transition state for gas-phase ligand exchange between RhCl3 and Ga(CH3)3 to give Rh(CH3)Cl2 and Ga(CH3)2Cl, singlet path, step 2 of 2 / ωB97X-D3(BJ) / d(Ga–Cl) for the bond formed by the reaction 2.37 angstrom / Mayer bond order of the new Ga–Cl bond made by the reaction 0.43